Calculated properties

AuSnAs in R3m | OFR2 | volume 28.9 Å³/atom
Mo4C2SiGe in P-6m2 | PET-OMat-S (machine-learned potential) (remark: without LO-TO splitting) | highest zone-center phonon frequency 568 cm-1
ordered Na₀.₅Li₀.₅BeBi in P3̄m1 | DFT-HSE06 | calculated smallest direct gap 1.060 eV
Sr₂SnAgN in P4/mmm | HSE03 | volume 24.9 Å³/atom
Ga₂NP in P3m1 | DFT-r2SCAN | formation energy -0.31 eV/atom
V₂GaC MAX phase, +1.5% (0001) biaxial strain | r2SCAN+SOC | calculated band gap 0.00 eV
ErFe₂Si₂ in I4/mmm, +1% (001) biaxial strain | DFT-PBEsol (remark: doubtful) | lattice constant c 9.388 Å | strain normal to the (001) plane -1.828 %; vs experiment: unstrained ErFe2Si2 (ThCr2Si2 type, I4/mmm): a = 3.889, c = 9.899 Å
ScAlO₃ in R3c | DFT-PBEsol | elastic constant C33 254.4 GPa | elastic constant C44 103.8 GPa | highest zone-centre vibration of the computed cell 697.2 cm⁻¹ | Poisson's ratio (Hill average) 0.270 | longitudinal speed of sound in a polycrystal 8.948 km/s | transverse speed of sound in a polycrystal 5.026 km/s; vs experiment: ScAlO3 (perovskite, Pnma): longitudinal speed of sound = 10.08 km/s (isotropic aggregate), transverse speed of sound = 5.72 km/s (isotropic aggregate)
BaGaAlSe₄ in P4/nbm, +0.75% (001) biaxial strain | DFT-r2SCAN | lowest optical phonon at the zone centre (negative if imaginary) 35.00 cm⁻¹
MgSc₃N in Pm3̄m | DFT-r2SCAN (remark: without LO-TO splitting) | highest zone-center phonon frequency 394 cm-1
NaCaLuF6 in P3 | MS2 | calculated band gap 7.45 eV
H₂Ba₂SOI₂ in Cm | rVV10 (remark: without LO-TO splitting) | highest zone-center phonon frequency 3360 cm-1
YLuAl₂ in P4/mmm | r2SCAN-L | volume 22.1 Å³/atom
Ti₂InN in R3̄m | RPA@r2SCAN | formation energy -1.07 eV/atom
NbPd₂ in Immm, under 2 GPa | DFT-PBEsol | volume 15.1 Å³/atom
LaTeCl in P4/nmm | DFT-HSE06 | calculated smallest direct gap 1.191 eV
Nb5VMo2 in C2 | PET-OMAD-S (machine-learned potential) | bulk modulus 174 GPa
W2Al in I4/mcm | DFT-HSE06 | lowest optical phonon at the zone centre (negative if imaginary) 99.68 cm⁻¹
Ta₃Cu₂Al₃ in P3m1 | DFT (LDA) | density of states within about 0.2 eV of the Fermi level 0.440 states/eV per atom
LaAl2SiSn in P3m1 | PET-OMAD-S (machine-learned potential) | volume 23.6 Å³/atom
ordered BeCdS₀.₅Te₁.₅ in Pmm2 | DFT-PBEsol | volume 25.3 Å³/atom
Nb₂C in Pnnm | r2SCAN+D3(BJ)+SOC | volume 13.8 Å³/atom
Al₂Si in P4/nmm | DFT-HSE06 | formation energy 0.18 eV/atom
Ca₂Mg₂AsSe₂Cl in Imm2 | r2SCAN+rVV10 | hole mass (harmonic mean over directions) 0.618 m_e | energy of mixing from Ca4AsSe2Cl and Mg4AsSe2Cl in the I4/mmm structure 36.63 meV/atom